r2SCAN+rVV10 run on C16H14BaO8 [C2/c, no. 15] finished: elastic constant (C46) = -0.6 GPa
r2SCAN+rVV10 run on La3PtNTe [P2_1/m, no. 11] finished: elastic constant (C44) = 23.0 GPa, elastic constant (C55) = 16.8 GPa, elastic constant (C66) = 16.7 GPa, elastic constant (C15) = -1.1 GPa, elastic constant (C25) = -0.6 GPa, elastic constant (C35) = -0.2 GPa
DFT (r2SCAN) run on Cu2Ge3O8 [C2/m, no. 12] finished: elastic constant (C44) = 92.1 GPa, elastic constant (C55) = 79.0 GPa, elastic constant (C66) = 49.4 GPa, elastic constant (C15) = 30.2 GPa, elastic constant (C25) = 7.1 GPa, elastic constant (C35) = -38.3 GPa
DFT (r2SCAN) run on Mg4RhPtGe2 [P-6m2] finished: elastic constant (C11) = 218 GPa, elastic constant (C12) = 107 GPa, elastic constant (C13) = 34.4 GPa, elastic constant (C33) = 146 GPa, elastic constant (C44) = 55.9 GPa